Calculated properties

At the r2SCAN level, Sc2Nb4Al3C3 (space group C2/c) shows a n(Sc 3d) per atom summed over filled states of 1.7, a centre of gravity of the occupied Sc 3d states with respect to the Fermi energy of -2.35 eV, a n(Nb 4d) per atom summed over filled states of 4.1, a centre of gravity of the occupied Nb 4d states with respect to the Fermi energy of -3.06 eV, a n(Al 3p) per atom summed over filled states of 2.4 and a centre of gravity of the occupied Al 3p states with respect to the Fermi energy of -3.00 eV. According to r2SCAN+rVV10, CaInSb (space group Cmcm) has a DOS at EF with SOC of 0.07 per eV per atom. According to r2SCAN+rVV10 shifted to the HSE06 gap, HgAsP (space group R3m) has an ordinary refractive index at 589 nm of 4.66 and an index of refraction for c-polarized light (589 nm) of 4.56. At the r2SCAN level, Lu4PdGa12 (space group Im-3m) shows a Bader partial charge averaged over Lu sites of 1.51 e, a Bader partial charge averaged over Pd sites of -0.88 e and a Bader partial charge averaged over Ga sites of -0.43 e. According to r2SCAN+rVV10, AcBa2NaTe4 (space group P2/m) has a n(Ba 5p) per atom summed over filled states of 6.0, a DOS-weighted average of E − E_VBM over occupied Ba 5p states of -12.72 eV, a n(Ac 6d) per atom summed over filled states of 1.9, a n(Ac 5f) per atom summed over filled states of 0.4, a DOS-weighted average of E − E_VBM over occupied Ac 5f states of -1.92 eV and a n(Te 5s) per atom summed over filled states of 1.8. At the r2SCAN level, MnRh5S (space group P4/mmm) shows a magnetic polarization J of 0.43 T and a spin polarization at the Fermi level of 34 %. According to r2SCAN, Ca2InSi (space group Amm2) has a partial DOS of Ca 3d states at EF per eV and Ca atom of 0.20, a partial DOS of In 5s states at EF per eV and In atom of 0.012, a partial DOS of In 5p states at EF per eV and In atom of 0.32 and a partial DOS of Si 3p states at EF per eV and Si atom of 0.18. At the r2SCAN+rVV10 level, AcCsS3Sn (space group P21/m) shows a hole effective mass along the b axis of 0.40 m₀ and a hole effective mass mh* at 17° from the (001) normal of 13 m₀. According to r2SCAN, NP2Sc6 (space group P21/c) has a modulus of rigidity (G) of 62.2 GPa, a modulus of elasticity in tension of 153 GPa, a lateral contraction ratio ν of 0.23, a volumetric mass density of 3.51 g/cm^3, a bulk modulus of 91.5 GPa and a universal elastic anisotropy index of 0.39. According to r2SCAN+U, CdF6FeTl2 (space group Immm) has a site-averaged Fe spin moment (incl. induced contributions) of 4 Bohr magnetons. At the r2SCAN+rVV10 level, Br2Pb2S (space group Cmcm) shows a Bader partial charge averaged over Pb sites of 1.14 e, a Bader partial charge averaged over S sites of -1.00 e and a Bader partial charge averaged over Br sites of -0.64 e. At the r2SCAN level, Mo2V5W (space group Pbam) shows a mean Bader atomic volume of vanadium of 11.4 Å^3, a mean Bader atomic volume of tungsten of 19.9 Å^3 and a mean Bader atomic volume of molybdenum of 18.4 Å^3. According to r2SCAN+rVV10, CLa8S3Se4 (space group R-3m) has a Bader partial charge averaged over La sites of 1.57 e, a Bader partial charge averaged over C sites of -2.16 e, a Bader partial charge averaged over Se sites of -1.44 e and a Bader partial charge averaged over S sites of -1.57 e. According to r2SCAN+rVV10, K2OSe2Ti (space group C2/m) has a computed smallest direct band-gap energy Eg,dir of 2.31 eV. According to r2SCAN, PdSbSc (space group P63mc) has a nearest-neighbour Pd–Sb distance of 2.71 angstrom and a nearest-neighbour Sc–Pd distance of 2.79 angstrom. According to r2SCAN, GaNV3 (space group Cmcm) has a g(EF) of 0.49 per eV per atom.